Simulation summary

We ran Boltzmann equation in PET-MAD, on a structure that the potential relaxed and DFT didn't on BeCdSi2P4 (I-4) (temperature: 300) and found that its directionally averaged lattice contribution to the thermal conductivity at 300 K (MLFF + BTE) is 19.55 W m⁻¹ K⁻¹, its lattice thermal conductivity along the most conductive direction at 300 K from the Boltzmann transport equation with a machine-learned potential is 20.72 W m⁻¹ K⁻¹, its lowest directional lattice thermal conductivity at 300 K from the Boltzmann transport equation with a machine-learning interatomic potential is 17.23 W m⁻¹ K⁻¹, its lattice thermal conductivity anisotropy ratio κ_max/κ_min at 300 K (BTE, machine-learned potential) is 1.20, its orientation-averaged phonon thermal conductivity at 300 K excluding phonon-isotope scattering (BTE with MLIP force constants) is 20.40 W m⁻¹ K⁻¹ and its MLIP-BTE average phonon linewidth normalized by frequency at 300 K is 0.45 %.
When Ag3Cd3Ga11Te20 (R3) (temperature: 300) is calculated with Boltzmann equation in PET-MAD, on a structure that the potential relaxed and DFT didn't, the directionally averaged lattice contribution to the thermal conductivity at 300 K (MLFF + BTE) is 0.53 W m⁻¹ K⁻¹, the lattice thermal conductivity along the most conductive direction at 300 K from the Boltzmann transport equation with a machine-learned potential is 0.59 W m⁻¹ K⁻¹, the lowest directional lattice thermal conductivity at 300 K from the Boltzmann transport equation with a machine-learning interatomic potential is 0.50 W m⁻¹ K⁻¹, the lattice thermal conductivity anisotropy ratio κ_max/κ_min at 300 K (BTE, machine-learned potential) is 1.18, the orientation-averaged phonon thermal conductivity at 300 K excluding phonon-isotope scattering (BTE with MLIP force constants) is 0.53 W m⁻¹ K⁻¹ and the MLIP-BTE average phonon linewidth normalized by frequency at 300 K is 3.17 %.
We ran Boltzmann equation in PET-MAD, on a structure that the potential relaxed and DFT didn't on La2MgSiO6 (R-3) (temperature: 300, grain: 20) and found that its directionally averaged lattice contribution to the thermal conductivity at 300 K (MLFF + BTE) is 5.75 W m⁻¹ K⁻¹, its lattice thermal conductivity along the most conductive direction at 300 K from the Boltzmann transport equation with a machine-learned potential is 6.42 W m⁻¹ K⁻¹, its lowest directional lattice thermal conductivity at 300 K from the Boltzmann transport equation with a machine-learning interatomic potential is 5.41 W m⁻¹ K⁻¹, its lattice thermal conductivity anisotropy ratio κ_max/κ_min at 300 K (BTE, machine-learned potential) is 1.19, its orientation-averaged phonon thermal conductivity at 300 K excluding phonon-isotope scattering (BTE with MLIP force constants) is 5.80 W m⁻¹ K⁻¹ and its MLIP-BTE average phonon linewidth normalized by frequency at 300 K is 2.20 %.
We ran Boltzmann equation in PET-MAD, on a structure that the potential relaxed and DFT didn't on sodium cuprate(III) (#38) (temperature: 300) and found that its directionally averaged lattice contribution to the thermal conductivity at 300 K (MLFF + BTE) is 13.13 W m⁻¹ K⁻¹, its lattice thermal conductivity along the most conductive direction at 300 K from the Boltzmann transport equation with a machine-learned potential is 29.54 W m⁻¹ K⁻¹, its lowest directional lattice thermal conductivity at 300 K from the Boltzmann transport equation with a machine-learning interatomic potential is 3.87 W m⁻¹ K⁻¹, its lattice thermal conductivity anisotropy ratio κ_max/κ_min at 300 K (BTE, machine-learned potential) is 7.64, its orientation-averaged phonon thermal conductivity at 300 K excluding phonon-isotope scattering (BTE with MLIP force constants) is 13.23 W m⁻¹ K⁻¹ and its MLIP-BTE average phonon linewidth normalized by frequency at 300 K is 2.45 %.